Calculated properties

formula & symmetry & case & method & remark & result \\
\hline
monoclinic ZrO2 & - & Vac_O–Ti_Zr pair, charge +1, spin 1/2, on the O site with 3 Zr at a mean 2.09 Å, about C1 symmetry, nucleus: Ti with 6 O at 1.95 to 2.33 Å, part of the defect and with the most spin & PBEsol on HSE06 geometries & not checked against measurements & ⁴⁷Ti quadrupolar coupling constant -27.8 MHz \\
hafnon (HfSiO4) & - & Vac_Hf–Ti_Hf pair, charge -1, spin 1/2, about C1 symmetry, nucleus: Ti with 7 O at 1.81 to 2.15 Å, part of the defect, 4.0 Å from the atom with the most spin & DD-PBE0 on HSE06 geometries & not checked against measurements; this charge is never the stable one & ⁴⁷Ti quadrupolar coupling constant -50.8 MHz \\
4H-SiC & - & Ti_Si–S_C pair, 4H polytype, charge 0, spin 1, on the quasi-cubic site of C and the quasi-cubic site of Si, about C3v symmetry, nucleus: Ti with 4 C at 2.05 to 2.50 Å and 1 S at 2.31 Å, part of the defect and with the most spin & DFT-HSE06 & not checked against measurements & ⁴⁷Ti quadrupolar coupling constant 19.8 MHz; η 0.00 \\
anatase TiO2 & I41/amd & vanadium (V, which isn't a vacancy) on Ti's site, charge 0, spin 1/2, about Cs symmetry, nucleus: Ti with 6 O at 1.90 to 1.99 Å, 3.77 Å from the atom with the most spin, mean of 2 alike & PBEsol on HSE06 geometries & not checked against measurements & ⁴⁷Ti quadrupolar coupling constant 7.41 MHz \\
tetragonal SrTiO3 & I4/mcm & Ag on Ti's site, charge -1, spin 1, about C1 symmetry, nucleus: Ti with 6 O at 1.88 to 2.05 Å, 3.93 Å from the atom with the most spin, mean of 2 alike & DFT-HSE06 & not checked against measurements; some of the distortion may be the host's own & ⁴⁷Ti quadrupolar coupling constant -21.8 MHz; η 0.21 \\